According to HSE, SrRh₂Sn₂ [I4/mmm, No. 139] (remark: doubtful: it includes the strain energy of another functional's geometry) has a formation energy of -0.76 eV per atom.